[DFT (PBEsol)] Pt2Ag3 in P2/m, neutral Ag vacancy (site 3 of 3), 30-atom cell: density of states within about 0.4 eV of the Fermi level = 0.530 states/eV per atom
[DFT (PBEsol)] PdBiSe in P3m1, neutral Se vacancy, 27-atom cell: density of states within about 0.4 eV of the Fermi level = 0.430 states/eV per atom
[r2SCAN+D3(BJ)] Sn4NbS6Se4 in #156, phosphorus-on-selenium substitution (PSe) (site 3 of 4), sublattice concentration 1/12: density of states within about 0.4 eV of the Fermi level = 0.257 states/eV per atom
[r2SCAN meta-GGA] Cu2TeS in #4: density of states within about 0.4 eV of the Fermi level = 0.246 states/eV per atom
[r2SCAN+SOC] Al2La6NO in #225, gallium-on-aluminum substitution (GaAl), sublattice concentration 1/8: density of states within about 0.4 eV of the Fermi level = 0.526 states/eV per atom
[r2SCAN meta-GGA] GaCu2AgS4 in #121, tin-on-gallium substitution (SnGa), sublattice concentration 1/4: density of states within about 0.4 eV of the Fermi level = 0.597 states/eV per atom
[rVV10] Pt4SnSe10 in #164: density of states within about 0.4 eV of the Fermi level = 0.267 states/eV per atom, shear modulus (Hill average) = 24.96 GPa, Young's modulus (Hill average) = 64.06 GPa, elastic constant C11 = 141.3 GPa, elastic constant C12 = 50.52 GPa, elastic constant C13 = 31.00 GPa
[TM] In3Se4 in #166: density of states within about 0.4 eV of the Fermi level = 0.204 states/eV per atom
[vdW-DF-C09] Ir2Cu3Al3 in P3m1: density of states within about 0.4 eV of the Fermi level = 0.364 states/eV per atom
[rSCAN] AlMo4GeC2 in #187: density of states within about 0.4 eV of the Fermi level = 0.571 states/eV per atom
[r2SCAN+D3(BJ)+SOC] A15 IrTi3, rhenium-on-iridium substitution (ReIr), sublattice concentration 1/8: density of states within about 0.4 eV of the Fermi level = 1.220 states/eV per atom
[HSE06 hybrid DFT] Al10CuNiMo4 in #47: density of states within about 0.4 eV of the Fermi level = 0.260 states/eV per atom
[OFR2] Sc4CNS2 in P2/m: density of states within about 0.4 eV of the Fermi level = 0.256 states/eV per atom
[DFT (PBEsol)] NiHf4Si in #97, neutral vacancy on the hafnium sublattice (VHf), cell size N_atoms = 24: density of states within about 0.4 eV of the Fermi level = 1.046 states/eV per atom
[AM05] Hf2NiAl3 in P63/mmc, neutral Al-on-Ni antisite, 36-atom cell: density of states within about 0.4 eV of the Fermi level = 0.769 states/eV per atom
[DFT-LDA] AuRh2Y5 in #69: density of states within about 0.4 eV of the Fermi level = 0.913 states/eV per atom
[HSE06 hybrid DFT] Cu9PdRh2 in #123, nickel-on-copper substitution (NiCu) (site 3 of 4), sublattice concentration 1/36: density of states within about 0.4 eV of the Fermi level = 0.434 states/eV per atom
[r2SCAN+SOC] Y4SeS2 in #166, bromine-on-sulfur substitution (BrS), sublattice concentration 1/8: density of states within about 0.4 eV of the Fermi level = 0.564 states/eV per atom
[r2SCAN+D3(BJ)-ATM] Hf3AuN in Pm-3m, neutral Au-on-Hf antisite, 40-atom cell: density of states within about 0.4 eV of the Fermi level = 0.497 states/eV per atom
[r2SCAN+SOC] GaPd6Zr in #123: density of states within about 0.4 eV of the Fermi level = 0.393 states/eV per atom
[DFT (PBEsol)] VTaSi2P2 in #99: density of states within about 0.4 eV of the Fermi level = 0.249 states/eV per atom
[DFT-LDA] SnGe in C2/m: density of states within about 0.4 eV of the Fermi level = 0.066 states/eV per atom
[r2SCAN meta-GGA] MgPt7Ge2Bi2 in #69: density of states within about 0.4 eV of the Fermi level = 0.494 states/eV per atom
[DFT-LDA] V2CS in #166, selenium-on-sulfur substitution (Se_S), sublattice concentration 1/7: density of states within about 0.4 eV of the Fermi level = 0.703 states/eV per atom
[HSE03] GaPt3O8 in #166, germanium-on-gallium substitution (GeGa), sublattice concentration 1/4: density of states within about 0.4 eV of the Fermi level = 0.481 states/eV per atom
[DFT-LDA] L12 Ni3Sn in Pm-3m: density of states within about 0.4 eV of the Fermi level = 0.859 states/eV per atom
[HSE06+D3(BJ)] TaNb2WSe8 in Pmm2, neutral Se-on-Ta antisite, 48-atom cell: density of states within about 0.4 eV of the Fermi level = 0.315 states/eV per atom
[DFT (PBEsol)] Pd4FeZr in #216: density of states within about 0.4 eV of the Fermi level = 1.029 states/eV per atom, spin polarisation near the Fermi level = -58.49 %, largest spin moment on one atom = 3.055 μB
[TASK] Ti5Hf5Ge6 in #38: density of states within about 0.4 eV of the Fermi level = 0.498 states/eV per atom
[MS-B86bl] Ga4Au3PdY2 in #115, neutral vacancy on the gallium sublattice (VGa) (site 3 of 3), cell size N_atoms = 30: density of states within about 0.4 eV of the Fermi level = 0.443 states/eV per atom
[r2SCAN meta-GGA] PdTiGe in #157, niobium-on-palladium substitution (NbPd), sublattice concentration 1/9 (remark: doubtful: the average over energy may be far from the value at the Fermi level itself, and can even change the other way): density of states within about 0.4 eV of the Fermi level = 0.558 states/eV per atom
[WC] ZrTa3V8 in P3m1, neutral V vacancy (site 3 of 4), 36-atom cell: density of states within about 0.4 eV of the Fermi level = 1.161 states/eV per atom